Calculated properties

Task: estimate the DFT-PBEsol result for YScAl2N4 [No. 65].
Answer: ΔHf -1.35 eV/atom

Q: What does DFT-PBE give for Cu2AlGaSe4 [I-4]?
A: The volume is 22.4 Å³ per atom.